Simulation summary

Q: What does rev-vdW-DF2//r²SCAN+rVV10 give for the etch step (*O)2Si(OH)2 + HF(g) + NH3(g) → (*O)SiF(OH)2 + *OH + NH3(g) (HF breaking the Si-O back bond, with NH3 as the proton's relay) on α-quartz SiO2(0001) with 9.7 geminal silanols per nm² (1.44 nm² cell) (remark: not checked against measurements; a better way to the gas may need less)?
A: The desorption energy of the gaseous product is 0.56 eV.